Computed values

Task: estimate the r²SCAN+rVV10 result for (O2)SnF5 in C2.
Answer: hole effective mass at 12 degrees from the direction perpendicular to the bc plane 15 m0 and hole mass 12° off the c-axis 42 m0

Q: What does DFT-r2SCAN give for Mo2O3(PO4)2 in P21/m?
A: The effective hole mass parallel to b is 1.5 m0, the effective mass of holes at an angle of 2° to [101] is 6.7 m0 and the effective mass of holes at an angle of 13° to [10−1] is 36 m0.

Task: estimate the r²SCAN+rVV10 result for Tl3Pb2NpSe6 in C2/m.
Answer: hole effective mass at 18 degrees from the direction perpendicular to the bc plane 1.2 m0, hole mass 18° off the c-axis 1.4 m0 and effective hole mass parallel to b 2.4 m0

Task: estimate the r²SCAN+rVV10 result for triclinic C10H12O4N2 in No. 2.
Answer: effective hole mass along a direction 5 degrees from the crystallographic b axis 1.3 m0, hole effective mass at 8° from the a axis 2.1 m0 and valence-band hole effective mass at an angle of 5° to the reciprocal axis c* 9.8 m0

Task: estimate the r²SCAN+rVV10 result for monoclinic CaSb2S4 in No. 5.
Answer: hole mass 16° off the c-axis 0.78 m0, effective hole mass parallel to b 0.90 m0 and hole effective mass at 16 degrees from the direction perpendicular to the bc plane 3.6 m0

Task: estimate the DFT-r2SCAN result for tetragonal NaPuF4 in No. 123.
Answer: effective hole mass parallel to the ab plane 34 m0

Q: What does r²SCAN+U give for trigonal AgBiCoF6 in No. 163?
A: The effective hole mass parallel to the ab plane is 8.1 m0 and the m_h* along c is 8.6 m0.

Q: What does r²SCAN+U give for rhombohedral Mg2NiWO6 in No. 146?
A: The effective hole mass parallel to the ab plane is 5.2 m0 and the m_h* along c is 6.6 m0.